DFT results

Q: What does r2SCAN+rVV10 give for CdCl₅K₂Na in Cmc2₁?
A: The E$_{form}$ is -2.0 eV atom⁻¹.

Task: estimate the r2SCAN result for Co$_{6}$Mn$_{6}$Y in Immm.
Answer: E$_{form}$ -0.1 eV atom⁻¹

Q: What does r2SCAN give for Rh$_{2}$ScB$_{3}$ in Cmcm?
A: The E$_{form}$ is -0.7 eV atom⁻¹.

Q: What does r2SCAN give for B20 MnSi in P2$_{1}$3?
A: The E$_{form}$ is -0.3 eV atom⁻¹.
Measurements on it find a formation enthalpy of -60.7 kJ/mol (298 K).

Task: estimate the r2SCAN+rVV10 result for C$_{2}$H$_{4}$N$_{4}$O in P2$_{1}$/c.
Answer: E$_{form}$ -0.1 eV atom⁻¹

Q: What does r2SCAN give for CeCa$_{2}$F$_{8}$ in C2/m?
A: The E$_{form}$ is -4.1 eV atom⁻¹.

Q: What does r2SCAN+U give for Mo$_{2}$CeKO$_{8}$ in P-3m1?
A: The E$_{form}$ is -2.5 eV atom⁻¹.

Task: estimate the r2SCAN+rVV10 result for La$_{3}$Sb$_{3}$N in C2/m.
Answer: E$_{form}$ -1.3 eV atom⁻¹

Task: estimate the r2SCAN result for RuMn$_{4}$V in C2.
Answer: E$_{form}$ 0.1 eV atom⁻¹

Q: What does r2SCAN+rVV10 give for SnPuCsSe$_{3}$ in P2$_{1}$/m?
A: The E$_{form}$ is -1.4 eV atom⁻¹.

Q: What does r2SCAN give for AgCu$_{4}$Gd in F-43m?
A: The E$_{form}$ is -0.2 eV atom⁻¹.

Q: What does r2SCAN give for La2Ni3AuSi4 in P-4m2?
A: The E$_{form}$ is -0.8 eV atom⁻¹.

Q: What does r2SCAN+rVV10 give for MoAt$_{3}$ in P6$_{3}$/mcm?
A: The E$_{form}$ is -0.1 eV atom⁻¹.

Q: What does r2SCAN+rVV10 give for NpNBr in R-3m?
A: The E$_{form}$ is -1.8 eV atom⁻¹.

Task: estimate the r2SCAN result for Cu13Ge2 in P-1.
Answer: E$_{form}$ 0.0 eV atom⁻¹

Task: estimate the r2SCAN result for Pd$_{8}$NbMg$_{2}$ in C2/m.
Answer: E$_{form}$ -0.5 eV atom⁻¹

Task: estimate the r2SCAN result for Co$_{2}$TiMg$_{3}$ in Fd-3m.
Answer: E$_{form}$ 0.0 eV atom⁻¹

Task: estimate the r2SCAN+rVV10 result for Rb2AgHgCl6 in P21/c.
Answer: E$_{form}$ -1.4 eV atom⁻¹

Task: estimate the r2SCAN result for MoWV$_{2}$ in F-43m.
Answer: E$_{form}$ -0.1 eV atom⁻¹

Q: What does r2SCAN give for Mn4NiPt5 in Pmmm?
A: The E$_{form}$ is -0.6 eV atom⁻¹.

Task: estimate the r2SCAN+rVV10 result for C$_{18}$H$_{18}$Cl$_{2}$F$_{4}$N$_{2}$Pd in P-1.
Answer: E$_{form}$ -0.3 eV atom⁻¹

Task: estimate the r2SCAN result for Pa$_{2}$CeTlO$_{8}$ in I-4m2.
Answer: E$_{form}$ -3.3 eV atom⁻¹

Task: estimate the r2SCAN result for InPt$_{4}$Y$_{2}$Si$_{3}$ in P-4m2.
Answer: E$_{form}$ -1.1 eV atom⁻¹

Task: estimate the r2SCAN result for ZrEuSi$_{3}$O$_{9}$ in P-6c2.
Answer: E$_{form}$ -3.2 eV atom⁻¹